Calculated properties

At the r2SCAN+rVV10 level, tetragonal gold(I) iodide [No. 138] shows a n(Au 5d) per atom summed over filled states of 9.7, an occupied Au 5d band centre relative to the VBM of -3.54 eV, a n(I 5p) per atom summed over filled states of 5.2 and an occupied I 5p band centre relative to the VBM of -3.01 eV.

According to r²SCAN, orthorhombic LaMg4Ag2 intermetallic [No. 65] has a n(La 5d) per atom summed over filled states of 2.4, a DOS-weighted average of E − EF over occupied La 5d states of -1.63 eV, a n(La 4f) per atom summed over filled states of 0.1, a DOS-weighted average of E − EF over occupied La 4f states of -1.33 eV, a n(Ag 4d) per atom summed over filled states of 9.8 and a DOS-weighted average of E − EF over occupied Ag 4d states of -5.24 eV.

At the r²SCAN level, tetragonal Mn2NbGa intermetallic [No. 123] shows a n(Ga 4p) per atom summed over filled states of 2.6 and a DOS-weighted average of E − EF over occupied Ga 4p states of -3.55 eV.

According to r²SCAN, BaIn7 [P4/mmm] has a n(Ba 5p) per atom summed over filled states of 6.0, a DOS-weighted average of E − EF over occupied Ba 5p states of -14.57 eV, a n(In 5s) per atom summed over filled states of 1.1, a DOS-weighted average of E − EF over occupied In 5s states of -5.63 eV, a n(In 5p) per atom summed over filled states of 2.1 and a DOS-weighted average of E − EF over occupied In 5p states of -3.14 eV.

According to r²SCAN, Ni2InAs [Pbcm] has a n(As 4s) per atom summed over filled states of 1.7, a DOS-weighted average of E − EF over occupied As 4s states of -11.78 eV, a n(As 4p) per atom summed over filled states of 3.7 and a DOS-weighted average of E − EF over occupied As 4p states of -4.35 eV.

At the r2SCAN+rVV10 level, Sc2S2IBr [Pmm2] shows a n(Sc 3d) per atom summed over filled states of 1.6, a n(S 3p) per atom summed over filled states of 4.8, an occupied S 3p band centre relative to the VBM of -2.41 eV, a n(I 5p) per atom summed over filled states of 5.3, an occupied I 5p band centre relative to the VBM of -1.49 eV and a n(Br 4p) per atom summed over filled states of 5.4.

At the r²SCAN level, NiPd2Cu [Fm-3m] shows a n(Ni 3d) per atom summed over filled states of 8.7, a DOS-weighted average of E − EF over occupied Ni 3d states of -1.91 eV, a n(Pd 4d) per atom summed over filled states of 9.4, a DOS-weighted average of E − EF over occupied Pd 4d states of -2.96 eV, a n(Cu 3d) per atom summed over filled states of 9.8 and a DOS-weighted average of E − EF over occupied Cu 3d states of -2.25 eV.

At the r²SCAN level, tetragonal Ti2FeNiPt2Al2 [No. 115] shows a n(Ti 3d) per atom summed over filled states of 2.9, a DOS-weighted average of E − EF over occupied Ti 3d states of -2.74 eV, a n(Fe 3d) per atom summed over filled states of 6.9, a DOS-weighted average of E − EF over occupied Fe 3d states of -1.91 eV, a n(Ni 3d) per atom summed over filled states of 8.9 and a DOS-weighted average of E − EF over occupied Ni 3d states of -2.00 eV.

According to r2SCAN+rVV10, Rb2TiTeSe2 [C2/m] has a n(Te 5p) per atom summed over filled states of 4.8, an occupied Te 5p band centre relative to the VBM of -0.83 eV, a n(Se 4p) per atom summed over filled states of 4.8 and an occupied Se 4p band centre relative to the VBM of -1.83 eV.

At the r2SCAN+rVV10 level, K-struvite (KMgPO4·6H2O) shows a n(O 2p) per atom summed over filled states of 5.1 and an occupied O 2p band centre relative to the VBM of -3.03 eV.

According to r²SCAN, kappa-phase Hf9W4Co has a n(Hf 5d) per atom summed over filled states of 3.0, a DOS-weighted average of E − EF over occupied Hf 5d states of -1.67 eV, a n(W 5d) per atom summed over filled states of 5.1, a DOS-weighted average of E − EF over occupied W 5d states of -2.09 eV, a n(Co 3d) per atom summed over filled states of 7.9 and a DOS-weighted average of E − EF over occupied Co 3d states of -1.94 eV.

According to r²SCAN, HfMn4Al [F-43m] has a n(Hf 5d) per atom summed over filled states of 3.3, a DOS-weighted average of E − EF over occupied Hf 5d states of -2.24 eV, a n(Mn 3d) per atom summed over filled states of 5.8, a DOS-weighted average of E − EF over occupied Mn 3d states of -2.29 eV, a n(Al 3p) per atom summed over filled states of 2.6 and a DOS-weighted average of E − EF over occupied Al 3p states of -3.29 eV.

According to r²SCAN, orthorhombic Ba3SrGa2 intermetallic [No. 26] has a n(Ba 5p) per atom summed over filled states of 6.0, a DOS-weighted average of E − EF over occupied Ba 5p states of -14.07 eV, a n(Ga 4s) per atom summed over filled states of 1.7, a DOS-weighted average of E − EF over occupied Ga 4s states of -5.35 eV, a n(Ga 4p) per atom summed over filled states of 3.3 and a DOS-weighted average of E − EF over occupied Ga 4p states of -0.71 eV.

According to r2SCAN+U+rVV10, orthorhombic manganese fluoride MnF5 [No. 57] has a n(Mn 3d) per atom summed over filled states of 4.5, an occupied Mn 3d band centre relative to the VBM of -4.29 eV, a n(F 2p) per atom summed over filled states of 5.4 and an occupied F 2p band centre relative to the VBM of -2.44 eV.

At the r²SCAN level, Ni15AlSi4 [P4/mmm] shows a n(Ni 3d) per atom summed over filled states of 8.9, a DOS-weighted average of E − EF over occupied Ni 3d states of -2.17 eV, a n(Al 3p) per atom summed over filled states of 2.4, a DOS-weighted average of E − EF over occupied Al 3p states of -4.40 eV, a n(Si 3p) per atom summed over filled states of 3.0 and a DOS-weighted average of E − EF over occupied Si 3p states of -5.12 eV.

At the r²SCAN level, monoclinic Ca4HoO(BO3)3 [No. 8] shows a n(Ho 5d) per atom summed over filled states of 1.2, an occupied Ho 5d band centre relative to the VBM of -2.33 eV, a n(B 2p) per atom summed over filled states of 1.1, an occupied B 2p band centre relative to the VBM of -4.13 eV, a n(O 2p) per atom summed over filled states of 5.1 and an occupied O 2p band centre relative to the VBM of -2.28 eV.